DFT-HSE06 run on AuCuAl2Se4 (I-4), +2.25% shear strain between [100] and [001] finished: average nearest-neighbor distance = 2.429 Å, minimum first-shell distance around Au = 2.580 Å, longest Au–X distance (X = first-shell neighbor) = 2.636 Å
DFT-HSE06 run on LaMnAsO6 (P312), on the lattice of LaMnSbO6 finished: average nearest-neighbor distance = 1.940 Å, mean As-site bond distance (CN = 6) = 1.860 Å
DFT-r2SCAN run on wurtzite ZnTe (No. 186), under biaxial strain of +2.4% in the (0001) plane, other dimensions fixed finished: average nearest-neighbor distance = 2.677 Å, minimum first-shell distance around Zn = 2.677 Å, longest Zn–X distance (X = first-shell neighbor) = 2.694 Å
DFT-r2SCAN run on KPt2As2 (No. 139), using the KCo2As2 cell parameters finished: average nearest-neighbor distance = 2.634 Å, mean Pt-site bond distance (CN = 4) = 2.498 Å
DFT-r2SCAN run on Ti4WCu3 (No. 123), using the Ti4WZn3 cell parameters finished: average nearest-neighbor distance = 2.715 Å, mean Cu-site bond distance (CN = 14) = 2.905 Å
DFT-r2SCAN run on HfCrSi2C4 (No. 156), using the HfTaSi2C4 cell parameters finished: average nearest-neighbor distance = 1.978 Å, mean Cr-site bond distance (CN = 4) = 1.995 Å
DFT-r2SCAN run on LaScIn2O6 (R-3), +1.6% uniaxial strain along [11-20], other dimensions held finished: average nearest-neighbor distance = 2.160 Å, minimum first-shell distance around In = 2.121 Å, longest In–X distance (X = first-shell neighbor) = 2.319 Å
DFT-r2SCAN run on AlB2As2Sb (No. 44), using the GaB2As2Sb cell parameters finished: average nearest-neighbor distance = 2.176 Å, mean Al-site bond distance (CN = 4) = 2.498 Å
DFT-PBEsol run on BaSnTe2 (No. 166), using the SrSnTe2 cell parameters finished: average nearest-neighbor distance = 3.194 Å, mean Ba-site bond distance (CN = 6) = 3.347 Å
DFT-PBEsol run on TaZrC2 (No. 160), using the TaNbC2 cell parameters finished: average nearest-neighbor distance = 2.192 Å, mean Zr-site bond distance (CN = 6) = 2.297 Å
DFT-r2SCAN run on In2GaPAs2 (No. 156), using the In2GaPSb2 cell parameters finished: average nearest-neighbor distance = 2.643 Å, mean As-site bond distance (CN = 4) = 2.689 Å
r2SCAN+D3(BJ) run on Ge3SeS5 (No. 146), using the Pt3SeS5 cell parameters finished: average nearest-neighbor distance = 2.437 Å, mean Ge-site bond distance (CN = 6) = 2.461 Å
DFT-PBEsol run on SrSe (No. 225), using the BaSe cell parameters finished: average nearest-neighbor distance = 3.284 Å, mean Sr-site bond distance (CN = 6) = 3.284 Å
DFT-HSE06 run on InTaO4 (Cmmm), +4.5% biaxial strain in the (001) plane, other dimensions held finished: average nearest-neighbor distance = 2.048 Å, minimum first-shell distance around In = 2.171 Å, longest In–X distance (X = first-shell neighbor) = 2.382 Å
DFT-PBEsol run on Ba2Cd2As2O (I4/mmm), on the lattice of Ba2Mg2As2O finished: average nearest-neighbor distance = 2.564 Å, mean Cd-site bond distance (CN = 2) = 2.201 Å
DFT-r2SCAN run on MgHg2Zn5Se8 (P3m1), on the lattice of MgHg2Zn5S8 finished: average nearest-neighbor distance = 2.371 Å, mean Se-site bond distance (CN = 4) = 2.411 Å
r2SCAN+rVV10 run on GeIn4STe6 (No. 164), using the GeAs4STe6 cell parameters finished: average nearest-neighbor distance = 2.828 Å, mean In-site bond distance (CN = 6) = 2.888 Å
DFT-r2SCAN run on Cu4SSeTe2 (No. 156), under biaxial strain of +3% in the (10-10) plane, other dimensions fixed finished: average nearest-neighbor distance = 2.408 Å, minimum first-shell distance around Se = 2.354 Å, longest Se–X distance (X = first-shell neighbor) = 2.437 Å
DFT-r2SCAN run on NbRh5 (Cmmm), +2.4% biaxial strain in the (001) plane, other dimensions held finished: average nearest-neighbor distance = 2.734 Å, minimum first-shell distance around Nb = 2.742 Å, longest Nb–X distance (X = first-shell neighbor) = 2.765 Å
DFT-r2SCAN run on MnFe2Si (Fm-3m), +1.2% shear strain between [110] and [001] finished: average nearest-neighbor distance = 2.388 Å, minimum first-shell distance around Mn = 2.391 Å, longest Mn–X distance (X = first-shell neighbor) = 2.413 Å
DFT-HSE06 run on Hg2Mg2S3Se (No. 25), using the Cd2Mg2S3Se cell parameters finished: average nearest-neighbor distance = 2.493 Å, mean Hg-site bond distance (CN = 4) = 2.580 Å
DFT-r2SCAN run on Cs4ZnP2 (R-3m), +1.6% biaxial strain in the (0001) plane, other dimensions held finished: average nearest-neighbor distance = 3.028 Å, minimum first-shell distance around Cs = 3.536 Å, longest Cs–X distance (X = first-shell neighbor) = 3.821 Å
DFT-r2SCAN run on MoZn2Al (No. 123), under +4.5% shear between [100] and [001] finished: average nearest-neighbor distance = 2.662 Å, minimum first-shell distance around Zn = 2.662 Å, longest Zn–X distance (X = first-shell neighbor) = 2.813 Å
DFT-r2SCAN run on NbCu5 (F-43m), on the lattice of ZrCu5 finished: average nearest-neighbor distance = 2.548 Å, mean Nb-site bond distance (CN = 16) = 2.861 Å